Q: What does optB88-vdW//rev-vdW-DF2 give for scission of surface-bound CHCHC into surface-bound CHC and CH on the Hf/N termination of HfN(100) (remark: the same calculation in rev-vdW-DF2 missed its lab check; the program warned about an electronic state)?
A: The activation energy from the adsorbed reactant is 1.81 eV.

Task: estimate the rev-vdW-DF2 result for the loss of one O atom from adsorbed CH₃O to the Si/Ti-terminated Ti₅Si₃(0001) surface, leaving CH₃* and O* (remark: this method missed its lab check; the program warned about an electronic state).
Answer: activation energy from the adsorbed reactant 0.89 eV

Q: What does rev-vdW-DF2 give for SiHI* decomposition to SiI* + H* on the Si termination of C49-TiSi₂(021) in the a < c < b cell setting (remark: this method missed its lab check)?
A: The activation energy from the adsorbed reactant is 0.24 eV.

Task: estimate the optB88-vdW//rev-vdW-DF2 result for cleavage of hydrogen from surface-bound CH₃CH₂CH, with CH₃CH₂C and H both staying adsorbed, on Al₃Ti(110) terminated by aluminum (remark: the same calculation in rev-vdW-DF2 missed its lab check).
Answer: activation energy from the adsorbed reactant 0.53 eV

Task: estimate the optB88-vdW//rev-vdW-DF2 result for the reaction IrCl(CO)* → IrCl* + CO* on Si-terminated IrSi(011) (axes b < a < c) (remark: the same calculation in rev-vdW-DF2 missed its lab check).
Answer: activation energy from the adsorbed reactant 1.07 eV

Q: What does rev-vdW-DF2 give for BH₂Cl(a) → BHCl(a) + H(a) on the Ir(111) facet (remark: this method missed its lab check; only an estimate, as no saddle converged)?
A: The activation energy from the adsorbed reactant is 0.21 eV and the ETS relative to the gas-phase reactant is -1.86 eV.

Q: What does optB88-vdW//rev-vdW-DF2 give for the reaction dmpd* → CH3C(CH2)CC(CH2)CH3* + H* on Ru(10-11) (dmpd: 2,4-dimethylpentadienyl) (remark: the same calculation in rev-vdW-DF2 missed its lab check)?
A: The activation energy from the adsorbed reactant is 0.34 eV.

Q: What does RPBE//rev-vdW-DF2 give for the reaction Al(iPr-amd)(C2H5)* → Al(C2H5)* + iPr-amd* on Al-terminated θ-CuAl2(001) (iPr-amd: N,N'-diisopropylacetamidinate) (remark: DFT didn't follow the whole path)?
A: The activation energy from the adsorbed reactant is 0.87 eV.

Q: What does r2SCAN+rVV10//rev-vdW-DF2 give for the reaction Rh(acac)(cod)* → Rh(CH3C(O)CHC(CH2)O)(cod)* + H* on Rh(111) precovered with 1.3 acac per nm² (1.57 nm² cell, acac: acetylacetonate, cod: 1,5-cyclooctadiene) (remark: the same calculation in rev-vdW-DF2 missed its lab check on clean surfaces' barriers; the slab's lower magnetic state isn't used)?
A: The activation energy from the adsorbed reactant is 0.47 eV and the transition-state destabilisation relative to the clean surface, both energies referenced to the gas (positive = less stable) is 0.41 eV.

Task: estimate the rev-vdW-DF2 result for the surface reaction CH₃N(C)CCHN(CH₂)CH₂(a) → CH₂N(CH₂)CHC(a) + CH₃NC(a) over Ni-terminated Ni₂Si(100) (δ phase, axes b < a < c) (remark: this method missed its lab check).
Answer: activation energy from the adsorbed reactant 1.02 eV

Task: estimate the RPBE//rev-vdW-DF2 result for cyclo[C(CHCH₂)CHCHCHCHCH]* → cyclo[C(CHCH)CHCHCHCHCH]* + H* on Mo(321).
Answer: activation energy from the adsorbed reactant 1.17 eV and ETS relative to the gas-phase reactant -0.74 eV

Q: What does r2SCAN+rVV10//rev-vdW-DF2 give for the reaction Co(EtCp)2* → Co(cyclo[C(CHCH3)CHCHCHCH])(EtCp)* + H* on Co(0001) (remark: the same calculation in rev-vdW-DF2 missed its lab check)?
A: The activation energy from the adsorbed reactant is 0.67 eV and the ETS relative to the gas-phase reactant is -1.17 eV.

Task: estimate the optB88-vdW//rev-vdW-DF2 result for cleavage of hydrogen from surface-bound CHNH, with HCN and H both staying adsorbed, on NbSi₂(10-12) terminated by silicon (remark: the same calculation in rev-vdW-DF2 missed its lab check; the surface itself rearranges).
Answer: activation energy from the adsorbed reactant 0.96 eV

Q: What does r2SCAN+rVV10//rev-vdW-DF2 give for Mo(NH₃)F₄(ad) → Mo(NH₂)F₄(ad) + H(ad) on β-Mo₂N(001) (Mo/N-terminated) (remark: the same calculation in rev-vdW-DF2 missed its lab check; may include the slab's own magnetism)?
A: The activation energy from the adsorbed reactant is 1.15 eV.

Q: What does r2SCAN+rVV10//rev-vdW-DF2 give for the reaction C2H5* → C2H4* + H* on Si-terminated TiSi(210) (axes b < c < a) (remark: the same calculation in rev-vdW-DF2 missed its lab check)?
A: The activation energy from the adsorbed reactant is 0.71 eV.

Q: What does r2SCAN+rVV10//rev-vdW-DF2 give for CH₂C(O)CHCC* → CCCHCO* + CH₂* on Si-terminated CoSi₂(111) (remark: the same calculation in rev-vdW-DF2 missed its lab check)?
A: The activation energy from the adsorbed reactant is 1.34 eV.

Task: estimate the r2SCAN+rVV10//rev-vdW-DF2 result for cleavage of oxygen from surface-bound HCHO, with CH₂ and O both staying adsorbed, on TaSi₂(10-12) terminated by silicon (remark: the same calculation in rev-vdW-DF2 missed its lab check; the surface itself rearranges).
Answer: activation energy from the adsorbed reactant 0.89 eV and ETS relative to the gas-phase reactant -1.30 eV

Q: What does RPBE//rev-vdW-DF2 give for the reaction Al(C2H5)F* → Al(C2H5)* + F* on Al-terminated γ-TiAl(110)?
A: The activation energy from the adsorbed reactant is 0.31 eV.

Task: estimate the r2SCAN+rVV10//rev-vdW-DF2 result for the dissociation of BH₂OCH(CH₂N(CH₃)₂)(CH₃)* into BHOCH(CH₂N(CH₃)₂)(CH₃)* and H* on Ni(111) (remark: the same calculation in rev-vdW-DF2 missed its lab check).
Answer: activation energy from the adsorbed reactant 0.04 eV and ETS relative to the gas-phase reactant -2.05 eV

Q: What does RPBE//rev-vdW-DF2 give for NH₂N* dissociation into NH₂* and N* on the N/Ti-terminated TiN(100) surface?
A: The activation energy from the adsorbed reactant is 1.18 eV.

Task: estimate the RPBE//rev-vdW-DF2 result for the reaction tmm* → CH2C(CH)CH2* + H* on N-terminated ε-TaN(10-11) (tmm: trimethylenemethane).
Answer: activation energy from the adsorbed reactant 0.95 eV

Task: estimate the RPBE//rev-vdW-DF2 result for CH₃O* → CH₃* + O* on the Ni/Si-terminated NiSi(010) surface (lattice parameters b < a < c).
Answer: activation energy from the adsorbed reactant 1.37 eV

Task: estimate the optB88-vdW//rev-vdW-DF2 result for the dissociation of SiHBr₂* into SiHBr* and Br* on Si-terminated hexagonal MoSi₂(10-11) (remark: the same calculation in rev-vdW-DF2 missed its lab check; the surface itself rearranges; an earlier saddle may be higher).
Answer: activation energy from the adsorbed reactant 0.05 eV

Q: What does RPBE//rev-vdW-DF2 give for Al(CH₃O)I₂* → AlI₂* + CH₃O* on Al-terminated Al₃Ta(110) (remark: a stray imaginary mode, so a lower structure may lie near)?
A: The activation energy from the adsorbed reactant is 0.89 eV and the ETS relative to the gas-phase reactant is -1.05 eV.